DFT results

Formula	Symmetry	System	measured	Method	Calculated widest gap near the Fermi level [eV]	Calculated gap between filled and empty levels [eV]
tetragonal zircon VBiO4	-	P_V, dopant: P, 25%	-	HISS	4.694	4.694
CuGaSnSe4	I-4	Ge substituting for Ga, 1 in 5	undoped CuGaSnSe4 (tetragonal): band gap 1.42 eV	r2SCAN+D3(BJ)-ATM	0.565	0.000